amorphous InGaZnO$_{4}$ quenched at 270 K/ps, interstitial H (charge -1; with two electrons trapped on metals) by r²SCAN (remark: not checked against measurements; a learned potential made the glass; without the cell's charged background, about 0.2 eV higher per unit of positive charge; with the core hole its sign may differ; some sites may ionize in a larger cell; some sites aren't minima in HSE06; most sites include a lasting rearrangement of the glass; most sites are probably less stable than at charge +1) -> initial-state O 1s binding energy shift (averaged over non-hydroxyl O within 4 Å of the defect, relative to the same atoms in the defect-free structure, mean of 32 sites) -0.05 eV, O 1s core-level shift ΔE$_{B}$ in the initial-state approximation, averaged over O within 4 Å of the defect excluding hydroxyl groups and referenced to those atoms without the defect (lowest value among 32 sites) -0.31 eV, initial-state O 1s binding energy shift (averaged over non-hydroxyl O within 4 Å of the defect, relative to the same atoms in the defect-free structure, maximum of 32 sites) 0.21 eV